Simulation summary

Task: estimate the r2SCAN meta-GGA result for Cu2CaSr [Fm-3m, No. 225].
Answer: volume 24.3 Å³/atom